With MACE-MPA-0 (machine-learned potential), we obtain for AlNbC₂ (#166) a softest optical mode frequency at q = 0 (negative if unstable) of 137.9 1/cm.
Calculations on K₂WO₄ (#12) (+1.6% biaxial strain in the (001) plane) with PET-OMAD-S (machine-learned potential) yield a softest optical mode frequency at q = 0 (negative if unstable) of 26.02 1/cm.
With MACE-MPA-0 (machine-learned potential), we obtain for VOS (Pmn21) (remark: doubtful: it relaxed to a cell whose proportions differ from the given one's by over 8%) a softest optical mode frequency at q = 0 (negative if unstable) of 88.49 1/cm.
Calculations on Rb₄HCl₃ (#123) (-0.5% biaxial strain in the (100) plane) with DFT (PBEsol) yield a softest optical mode frequency at q = 0 (negative if unstable) of 27.27 1/cm, an ε∞ (isotropic average) of 2.509 and a mean long-wavelength refractive index of 1.584.